* wurtzite aluminum nitride (P63mc, #186), constrained to the GaN lattice: PBEsol lowest zone-center optical phonon frequency (negative if imaginary) 232.3 cm-1
* WMoS3Te (P3m1, #156): PET-MAD-S 1.6+D3(BJ) (machine-learned potential) lowest zone-center optical phonon frequency (negative if imaginary) 22.45 cm-1
* Ce2ZrO6 (P-3m1, #164): PBE lowest zone-center optical phonon frequency (negative if imaginary) 44.30 cm-1, orientationally averaged electronic relative permittivity εr,∞ 7.365, zero-frequency electronic refractive index (directional average) 2.714
* ordered Si0.5Ge0.5 (P-6m2, #187): MACE-MPA-0 (machine-learned potential) lowest zone-center optical phonon frequency (negative if imaginary) 92.76 cm-1
* NiFe5Pt2 (Cmmm, #65): MACE-MPA-0 (machine-learned potential) lowest zone-center optical phonon frequency (negative if imaginary) 79.18 cm-1
* CaGaGeH (P3m1, #156), (0001) in-plane biaxial strain of +1%: r2SCAN lowest zone-center optical phonon frequency (negative if imaginary) 138.8 cm-1
* InSe, sheet, +2% biaxial strain in its plane: PET-MAD-S 1.6 (machine-learned potential) lowest zone-center optical phonon frequency (negative if imaginary) 33.10 cm-1
* GeSi2 (I-4m2, #119), (001) in-plane biaxial strain of -1%: Tersoff (force field) lowest zone-center optical phonon frequency (negative if imaginary) 151.0 cm-1